First-principles data

gallium arsenide, Se substitutional on As neighboring a Cu substitutional on Ga, charge -1, atom: As with 1 Cu at 2.35 Å and 3 Ga at 2.42 to 2.43 Å, 2.4 Å from the defect
functional: DFT (r2SCAN)
As Bader charge q (ground state): -0.59 e
Δq_Bader(As) relative to the pristine bulk: 0.08 e

amorphous In-Zn mixed oxide with a molar In-to-Zn ratio of 1:2, O atom (bonded to 2 In and 2 Zn at 1.93 to 2.30 Å) (the lower in coupling of 2 such), defect-free quenched configuration #4
functional: HSE06 on r2SCAN geometries
remark: such values missed their lab check; a learned potential made the glass
C_Q(¹⁷O): 2.18 MHz

a-InGaZnO4 model prepared by cooling at 3 K/ps, O atom (bonded to 3 Ga; 3.31 Å from the defect) at an O vacancy (charge +2; the missing O was bonded to 1 In and 1 Ga; nearest metals In at 2.3 Å, Zn at 2.9 Å, Ga at 3.1 Å, In at 3.2 Å and In at 3.3 Å)
functional: HSE06 on r2SCAN geometries
remark: such values missed their lab check; a learned potential made the glass; includes a lasting rearrangement of the glass
C_Q(¹⁷O): 4.55 MHz

anatase TiO2 (I41/amd) containing 9.1×10²⁰ cm⁻³ substitutional Ta on Ti sites (3.12% site fraction), non-SOC calculation, ordered array of neutral impurities, host at its undoped r2SCAN lattice constants
functional: DFT (r2SCAN)
remark: the same calculation in HSE06 missed its lab check
c-axis optical effective mass of the undoped host at the same electron density in the rigid-band approximation: 6.14 m_e
free-carrier optical mass for light polarized perpendicular to c (rigid-band host, equal electron concentration): 0.615 m_e

the reaction Ru(EtCp)(dmpd)* → Ru(EtCp)* + dmpd* on Ru(10-15) precovered with 5.9 CO per nm², 1.69 nm² cell, dmpd: 2,4-dimethylpentadienyl
functional: harmonic transition-state theory on r2SCAN+rVV10//rev-vdW-DF2
remark: the same calculation in rev-vdW-DF2 missed its lab check on clean surfaces' barriers; the barrier may be too high, as the path starts above the reactants' lowest state; only an estimate, as no saddle converged; may be too fast, as any rise to the separated fragments isn't counted
200 °C forward rate constant, log10(k/s⁻¹): 7.1
300 °C forward rate constant, log10(k/s⁻¹): 8.3
400 °C forward rate constant, log10(k/s⁻¹): 9.1

aluminum nitride, N interstitial neighboring a Ga substitutional on Al, charge +3, atom: Al with 5 N at 1.84 to 2.30 Å and 3 Al at 2.59 to 2.60 Å, 2.3 Å from the defect
functional: r2SCAN ΔSCF
remark: such values missed their lab check, which had only other elements
Al 2p BE shift vs. pristine crystal: 1.73 eV
initial-state term of ΔE_B(Al 2p) (defective minus perfect crystal): 1.80 eV
core-hole screening component of the aluminum 2p XPS chemical shift vs. the defect-free crystal: -0.07 eV

(001)-oriented ferroelectric KNbO3 film (P4mm) sandwiched between short-circuited TiN(001) electrodes, 17 cation planes thick, ending in KO, rock-salt TiN strained to fit the film, started as one domain, polarity named as it started
functional: HSE06 band edges on the r2SCAN+rVV10 line-up
remark: this method missed its lab check; the electrode is strained by up to 6.0%; the film split into two opposed domains, so its polarization and field are only means; carriers spilled into the film in r2SCAN+rVV10, so barriers and fields reflect a pinned band edge, not the interface; rough, as the potential in the film isn't linear
φ_Bn at the interface where P points from the electrode into the film: -0.26 eV
φ_Bn at the interface where P points from the film into the electrode: -0.24 eV
Schottky barrier for holes Φ_Bp (P away from the contact): 3.14 eV
hole SBH at the interface on the head side of the polarization vector: 3.12 eV

amorphous In-Zn mixed oxide with a molar In-to-Zn ratio of 5:1, In atom (bonded to 6 O; 3.72 Å from the defect) at an O vacancy (charge 0; the missing O was bonded to 2 In and 1 Zn; nearest metals Zn at 1.7 Å, In at 2.1 Å, In at 2.5 Å, Zn at 2.7 Å and In at 3.0 Å)
functional: HSE06 on r2SCAN geometries
remark: such values missed their lab check, which had only other elements; a learned potential made the glass; it may ionize in a larger cell
¹¹⁵In nuclear quadrupole coupling constant (C_Q): 236 MHz

hafnium oxide (space group Pca2_1), Zr substitutional on Hf neighboring a Zr substitutional on Hf, charge -1, spin 1/2, about C1 symmetry, nucleus: Hf with 7 O at 2.04 to 2.27 Å, 3.52 Å from the atom with the most spin
functional: PBEsol on HSE06 geometries
remark: hardly checked against measurements for such a metal; the electron may be partly the host's own; the isotropic part lacks core polarization
isotropic hyperfine coupling constant of ¹⁷⁷Hf: 12.1 MHz
axial part (A∥ − A_iso)/2 of the ¹⁷⁷Hf hyperfine tensor: 0.39 MHz

alpha-cristobalite SiO2 (101) surface carrying 4.9 × 10¹⁴ single silanols/cm², band of the Si-O stretch of OH bonded to Hf and Si (one mode per cell) at the reacting site before the step O-HfCl3* + NH3 → O-HfCl2(NH2)* + HCl (earlier: HfCl4 binds at O-H and loses Cl as HCl), slab model with a cell area of 1.6 nm²
functional: rev-vdW-DF2
remark: such values missed their lab check in r2SCAN+rVV10; less sure, as it couples to atoms that were held
ν̃_harm: 800 cm^-1

silicon, interstitial Be, charge +1, spin 1/2, about D3d symmetry, nucleus: Si with 4 Si at 2.35 to 2.37 Å, 4.47 Å from the atom with the most spin, mean of 6 alike
functional: r2SCAN on HSE06 geometries
Voronoi spin population of the atom: 0.005 electrons

amorphous multicomponent oxide with In, Ga and Zn cations in a mole ratio of 2:1:3, O atom (bonded to 2 In, 1 Ga and 1 Zn; 2.66 Å from the defect) at an O vacancy holding two H (charge 0; as two H on metals; the missing O was bonded to 2 In and 2 Zn; nearest metals In at 2.2 Å, In at 2.2 Å, Zn at 2.4 Å, Zn at 3.1 Å and Zn at 3.1 Å)
functional: DFT (r2SCAN)
remark: not checked against measurements; a learned potential made the glass; with the core hole its sign may differ
O 1s binding energy shift without final-state effects, relative to the O average in the defect-free film: 0.02 eV
initial-state chemical shift of the O 1s XPS binding energy from the same atom's defect-free value: -0.06 eV

water attack on the Si-O linkage in the SiF3-OSi(OH)3 cluster (a model of SiO2), assisted by acetic acid, in aqueous solution, 3 extra explicit H2O, [etchant] = 1 M, associative pathway
functional: LC-ωPBE-D3(BJ)/SMD//B3LYP-D4
remark: this method missed its lab check; the change with temperature is unreliable; a lower path may exist
log10 of the reaction rate per bond in 1/s from the Eyring equation at 80 °C with 1 M etchant: 5.9

amorphous Ga-Zn mixed oxide with a molar Ga-to-Zn ratio of 2:1, O atom (bonded to 2 Ga and 1 Zn; 3.50 Å from the defect) at an O vacancy holding two H (charge 0; as two H on metals; the missing O was bonded to 2 Ga and 1 Zn; nearest metals Ga at 2.0 Å, Zn at 2.0 Å, Ga at 2.3 Å, Ga at 3.2 Å and Ga at 3.2 Å)
functional: DFT (r2SCAN)
remark: such values missed their lab check; a learned potential made the glass; the sign means little, as η is near 1
C_Q(¹⁷O): -5.19 MHz
quadrupolar asymmetry: 0.94

β-Si3N4(0001) with 6.0 NH2/nm² and 6.0 NH/nm², band of the twist of NH2 bonded to Hf and Si (mixed with the rock of NH2 bonded to Hf and Si; the lower in wavenumber of 2 such; one mode per cell) at the reacting site after the step N-H* + N-HfCl3* → (N)2HfCl2* + HCl (earlier: HfCl4 binds at N-H and loses Cl as HCl), slab model with a cell area of 1.5 nm²
functional: DFT (PBEsol)
remark: such values missed their lab check in r2SCAN+rVV10; another conformer than in r2SCAN+rVV10; the product may have lower forms
ν̃_harm: 850 cm^-1

the product complex of the gas-phase protolysis Ni(CH2CHCH2)Cp + HBr → Ni(CH2CHCH2)Br + CpH, singlet
functional: ωB97M-V//ωB97X-D3(BJ)
remark: not checked against measurements
H_rel (298 K, separated reactants as zero): -55.8 kJ mol⁻¹